{"compound": "clean (111) surface of copper", "system": "HfCl4 adsorbed on a full inhibitor layer of pinacolborane (bound by HBpin → BC6H12O2* + ½ H2; 2.7 per nm²), less one molecule per cell,, 1.48 nm² periodic slab model", "method": "r²SCAN+rVV10", "remark": "the inhibitors move aside, over an unknown barrier", "shortest distance from the molecule's Hf to the surface's Cu [Å]": 2.60, "shortest distance from the molecule's Cl to the surface's Cu [Å]": 2.43, "height of the precursor's Hf above the undisturbed layer's top heavy atom [Å]": -2.8, "net Bader charge of the adsorbed molecule [e]": -0.35}